DFT results

CaO6Sc2Ti (R3), at 300 K by r²SCAN -> lattice thermal conductivity within one 100 nm grain (a) 4.7 W/(m K), lattice thermal conductivity within one 100 nm grain (b) 4.7 W/(m K), lattice thermal conductivity within one 100 nm grain (c) 4.5 W/(m K)
Co10Ge3O16 (R-3m), at 600 K by r2SCAN+U -> lattice thermal conductivity within one 100 nm grain (a) 3.9 W/(m K), lattice thermal conductivity within one 100 nm grain (b) 3.9 W/(m K), lattice thermal conductivity within one 100 nm grain (c) 3.6 W/(m K)
FeAs2 (Pnnm), at 300 K by r²SCAN -> lattice thermal conductivity within one 100 nm grain (a) 22 W/(m K), lattice thermal conductivity within one 100 nm grain (b) 20 W/(m K), lattice thermal conductivity within one 100 nm grain (c) 26 W/(m K)
LiScF4 (I41/a), at 300 K by r²SCAN -> lattice thermal conductivity within one 100 nm grain (a) 4.2 W/(m K), lattice thermal conductivity within one 100 nm grain (b) 4.2 W/(m K), lattice thermal conductivity within one 100 nm grain (c) 4.6 W/(m K)
IrPSe (Pca2_1), at 300 K by r²SCAN -> lattice thermal conductivity within one 100 nm grain (a) 15 W/(m K), lattice thermal conductivity within one 100 nm grain (b) 12 W/(m K), lattice thermal conductivity within one 100 nm grain (c) 15 W/(m K)
BaCuTe2O7 (Ama2), at 300 K by r²SCAN -> lattice thermal conductivity within one 100 nm grain (a) 4.9 W/(m K), lattice thermal conductivity within one 100 nm grain (b) 1.1 W/(m K), lattice thermal conductivity within one 100 nm grain (c) 3.2 W/(m K)
BaGeV2O8 (P-3), at 300 K by r²SCAN -> lattice thermal conductivity within one 100 nm grain (a) 2.4 W/(m K), lattice thermal conductivity within one 100 nm grain (b) 2.4 W/(m K), lattice thermal conductivity within one 100 nm grain (c) 1.4 W/(m K)
Be2Gd2GeO7 (P-42_1m), at 300 K by r²SCAN -> lattice thermal conductivity within one 100 nm grain (a) 3.4 W/(m K), lattice thermal conductivity within one 100 nm grain (b) 3.4 W/(m K), lattice thermal conductivity within one 100 nm grain (c) 3.2 W/(m K)